Within PET-MAD-S 1.6 (machine-learned potential), Cd1 Mo1 Ta2 (space group P4/mmm, no. 123) is found to have an E$_{form}$ of 0.12 eV per atom.
C5 Cr4 Ti1 (space group R-3m, no. 166) was studied in r2SCAN, where its E$_{form}$ equals -0.17 eV per atom.